DFT results

Mn at the Σ27 (115)[1-10] symmetric tilt grain boundary in fcc Cu, boundary loaded with 1.0 solute atoms per nm² by r2SCAN (remark: this method missed its lab check; may depend on the cell's size) -> segregation energy from its most stable site in bulk Cu (negative if bound) (most stable site) -0.30 eV